Computed values

## monoclinic C$_6$H$_9$BrINO (space group P2$_1$/c, No. 14)
r2SCAN+rVV10 results
absolute value of the nuclear quadrupole coupling constant of nitrogen: 1.36 MHz
highest nuclear quadrupole resonance frequency of nitrogen: 1.27 MHz
principal EFG component V$_{zz}$ at the I site: 113 ×10²¹ V/m²
quadrupole asymmetry parameter for iodine: 0.05
absolute value of the nuclear quadrupole coupling constant of iodine: 1887 MHz
highest nuclear quadrupole resonance frequency of iodine: 566 MHz

## tetragonal Na$_2$UTaO$_6$ (space group P4mm, No. 99)
r2SCAN+U results
absolute value of the nuclear quadrupole coupling constant of tantalum: 1655 MHz
highest nuclear quadrupole resonance frequency of tantalum: 355 MHz

## tetragonal CaPdPtGa$_2$ (space group I$\bar{4}$m2, No. 119)
r2SCAN results
absolute value of the nuclear quadrupole coupling constant of palladium: 30.4 MHz
highest nuclear quadrupole resonance frequency of palladium: 9.12 MHz
principal EFG component V$_{zz}$ at the Ga site: 2.16 ×10²¹ V/m²
quadrupole asymmetry parameter for gallium: 0.21
absolute value of the nuclear quadrupole coupling constant of gallium: 8.92 MHz
highest nuclear quadrupole resonance frequency of gallium: 4.50 MHz

## monoclinic copper pyrovanadate (space group C2/m, No. 12)
r2SCAN+U results
absolute value of the nuclear quadrupole coupling constant of vanadium: 6.27 MHz
highest nuclear quadrupole resonance frequency of vanadium: 1.34 MHz

## monoclinic K$_2$Sr$_2$PuO$_6$ (space group C2/m, No. 12)
r2SCAN+U results
absolute value of the nuclear quadrupole coupling constant of strontium: 65.0 MHz
highest nuclear quadrupole resonance frequency of strontium: 10.8 MHz

## monoclinic ZrNbTe$_3$ (space group C2/m, No. 12)
r2SCAN+rVV10 results
absolute value of the nuclear quadrupole coupling constant of niobium: 43.6 MHz
highest nuclear quadrupole resonance frequency of niobium: 7.00 MHz

## Ca3CuAl3Sn2 (space group P-62m)
r2SCAN results
absolute value of the nuclear quadrupole coupling constant of copper: 5.38 MHz
highest nuclear quadrupole resonance frequency of copper: 2.69 MHz
principal EFG component V$_{zz}$ at the Al site: -0.98 ×10²¹ V/m²
quadrupole asymmetry parameter for aluminum: 0.24
absolute value of the nuclear quadrupole coupling constant of aluminum: 3.49 MHz
highest nuclear quadrupole resonance frequency of aluminum: 1.03 MHz

## monoclinic BaAlH$_4$I (space group C2/m, No. 12)
r2SCAN results
absolute value of the nuclear quadrupole coupling constant of aluminum: 5.94 MHz
highest nuclear quadrupole resonance frequency of aluminum: 1.76 MHz
principal EFG component V$_{zz}$ at the I site: -7.27 ×10²¹ V/m²
quadrupole asymmetry parameter for iodine: 0.29
absolute value of the nuclear quadrupole coupling constant of iodine: 121 MHz
highest nuclear quadrupole resonance frequency of iodine: 35.7 MHz

## tetragonal Nb$_2$CrPt$_9$ (space group P4/mmm, No. 123)
r2SCAN results
absolute value of the nuclear quadrupole coupling constant of chromium: 7.76 MHz
highest nuclear quadrupole resonance frequency of chromium: 3.88 MHz

## tetragonal YFeO$_4$ (space group I4$_1$/amd, No. 141)
r2SCAN+U results
absolute value of the nuclear quadrupole coupling constant of oxygen: 5.65 MHz
highest nuclear quadrupole resonance frequency of oxygen: 1.65 MHz

## La4Bi2Sb (space group I-42d)
r2SCAN+rVV10 results
absolute value of the nuclear quadrupole coupling constant of bismuth: 153 MHz
highest nuclear quadrupole resonance frequency of bismuth: 25.4 MHz
principal EFG component V$_{zz}$ at the Sb site: 8.14 ×10²¹ V/m²
quadrupole asymmetry parameter for antimony: 0.00
absolute value of the nuclear quadrupole coupling constant of antimony: 107 MHz
highest nuclear quadrupole resonance frequency of antimony: 32.1 MHz

## tetragonal Ba$_2$Mg$_4$Sn$_3$Ge (space group P$\bar{4}$m2, No. 115)
r2SCAN results
absolute value of the nuclear quadrupole coupling constant of germanium: 80.5 MHz
highest nuclear quadrupole resonance frequency of germanium: 13.4 MHz

## monoclinic Ba$_2$ZnF$_8$ (space group C2/m, No. 12)
r2SCAN results
absolute value of the nuclear quadrupole coupling constant of zinc: 6.03 MHz
highest nuclear quadrupole resonance frequency of zinc: 1.62 MHz

## monoclinic SrNbSi$_2$O$_7$ (space group C2, No. 5)
r2SCAN results
absolute value of the nuclear quadrupole coupling constant of niobium: 38.1 MHz
highest nuclear quadrupole resonance frequency of niobium: 6.35 MHz
principal EFG component V$_{zz}$ at the Si site: -3.33 ×10²¹ V/m²
quadrupole asymmetry parameter for silicon: 0.42

## tetragonal Ba$_2$CaPt$_4$Bi$_3$ (space group P$\bar{4}$m2, No. 115)
r2SCAN+rVV10 results
absolute value of the nuclear quadrupole coupling constant of calcium: 2.95 MHz
highest nuclear quadrupole resonance frequency of calcium: 0.633 MHz

## MgTiPd (space group P4/nmm)
r2SCAN results
absolute value of the nuclear quadrupole coupling constant of titanium: 5.28 MHz
highest nuclear quadrupole resonance frequency of titanium: 1.13 MHz
principal EFG component V$_{zz}$ at the Pd site: -4.43 ×10²¹ V/m²
quadrupole asymmetry parameter for palladium: 0.00
absolute value of the nuclear quadrupole coupling constant of palladium: 70.8 MHz
highest nuclear quadrupole resonance frequency of palladium: 21.2 MHz